Simulation summary

Nb2Ge3C5 (R3m, rhombohedral) was studied in revPBE, where its formation energy from the elements equals 0.4 eV per atom.